Task: estimate the GFN1-xTB (tight binding) result for PbSi3C2Ge2 (P3m1).
Answer: DOS within ~0.2 eV of E_F 0.213 states/eV per atom

Q: What does RPBE give for C11b Cr2Al (I4/mmm) (+2% uniaxial strain along [110], other dimensions held)?
A: The DOS within ~0.2 eV of E_F is 0.905 states/eV per atom, the ⟨v_F⟩ is 2.557 10⁵ m/s, the strain energy is 4.933 meV per atom and the applied uniaxial stress (σ > 0 for tension) is 6.373 GPa.

Q: What does SCAN give for Cu4Ni3 (I4/mmm, #139)?
A: The DOS within ~0.2 eV of E_F is 0.704 states/eV per atom, the spin polarisation in the vicinity of the Fermi level is -32.59 % and the maximum atom-resolved spin moment is 0.635 Bohr magnetons.

Q: What does r²SCAN+D3(BJ) give for TaWAs2Cl2 (P-6m2) (at 6 GPa)?
A: The DOS within ~0.2 eV of E_F is 0.463 states/eV per atom.

Q: What does r2SCAN give for ThRh2Si2 (I4/mmm) (+2.4% biaxial strain in the (100) plane)?
A: The DOS within ~0.2 eV of E_F is 0.503 states/eV per atom, the strain energy is 16.53 meV per atom and the average of the two in-plane principal stresses (tension taken as positive) is 6.219 GPa.

Q: What does PBEsol give for PbNaLi2 (Fm-3m, #225)?
A: The DOS within ~0.2 eV of E_F is 0.420 states/eV per atom and the ⟨v_F⟩ is 6.498 10⁵ m/s.

Q: What does PBE+D3(BJ) give for Hf2Se3Te (P3m1)?
A: The DOS within ~0.2 eV of E_F is 0.312 states/eV per atom.

Q: What does PBE give for TiHf4C2N3 (R3m, #160)?
A: The DOS within ~0.2 eV of E_F is 0.256 states/eV per atom.

Q: What does SCAN give for Ti2Nb2VN5 (I4mm)?
A: The DOS within ~0.2 eV of E_F is 0.491 states/eV per atom.

Task: estimate the PBE result for Ti4VCN4 (R3m) (+1.5% biaxial strain in the (0001) plane).
Answer: DOS within ~0.2 eV of E_F 0.481 states/eV per atom, strain energy 7.127 meV per atom and average of the two in-plane principal stresses (tension taken as positive) 7.963 GPa

Q: What does PBE give for WZrS2Te2 (P-6m2) (+1.5% biaxial strain in the (0001) plane, other dimensions held)?
A: The DOS within ~0.2 eV of E_F is 0.487 states/eV per atom.

Task: estimate the PBE result for CsCl-type RuSi (Pm-3m) (-3% uniaxial strain along [110]).
Answer: DOS within ~0.2 eV of E_F 0.122 states/eV per atom, strain energy 7.929 meV per atom and applied uniaxial stress (σ > 0 for tension) -7.411 GPa

Q: What does LDA give for MoSnSe4 (P-6m2, #187) (+2.25% biaxial strain in the (0001) plane, other dimensions held)?
A: The DOS within ~0.2 eV of E_F is 0.303 states/eV per atom.

Task: estimate the r2SCAN result for Pt3PdSiGe3 (Pm, #6).
Answer: DOS within ~0.2 eV of E_F 0.251 states/eV per atom

Task: estimate the rSCAN result for Cd2Pt (Fm-3m, #225).
Answer: DOS within ~0.2 eV of E_F 0.293 states/eV per atom and ⟨v_F⟩ 11.24 10⁵ m/s

Q: What does PBEsol give for Al3InC3 (P-6m2, #187) (on the lattice of InGa3C3)?
A: The DOS within ~0.2 eV of E_F is 0.309 states/eV per atom.